| compound | space group | case | theory | A_iso(¹³C) [MHz] | dipolar part of the ¹³C hyperfine interaction, (A∥ − A_iso)/2 [MHz] | integrated spin magnetization in the atom's Voronoi volume [electrons] |
|---|---|---|---|---|---|---|
| diamond (C) | - | substitutional Pt dopant, charge +1, spin 1/2, about C3v symmetry, nucleus: C with 3 C at 1.49 to 1.52 Å and 1 Pt at 1.86 Å, 3.12 Å from the atom with the most spin, mean of 3 alike | PBEsol on HSE06 geometries | 1.80 | 4.18 | 0.038 |
| 3C-SiC | F-43m, No. 216 | substitutional B impurity at the C site complexed with a C-site vacancy, 3C polytype, charge 0, spin 1/2, about Cs symmetry, nucleus: C with 4 Si at 1.86 to 1.89 Å, 3.56 Å from the atom with the most spin, mean of 2 alike | DD-PBE0 on HSE06 geometries | 15.6 | 3.14 | 0.030 |